cubic GaAl3P4 in P-43m, no. 215, potassium on the gallium site, ordered phase of the alloy | r2SCAN meta-GGA | Bader charge of the K atom (defect charge +1) 0.75 e | Bader charge of the K atom (defect charge 0) 0.74 e | Bader charge of the K atom (defect charge -2) 0.71 e
zinc-blende CdS, potassium on the cadmium site | r2SCAN meta-GGA | Bader charge of the K atom (defect charge +1) 0.79 e | Bader charge of the K atom (defect charge -1) 0.78 e
GaSb, interstitial potassium | r2SCAN+rVV10 | Bader charge of the K atom (defect charge +1) 0.62 e
cubic InAl3As4 in P-43m, no. 215, potassium on the aluminum site, ordered phase of the alloy | r2SCAN meta-GGA | Bader charge of the K atom (defect charge -2) 0.73 e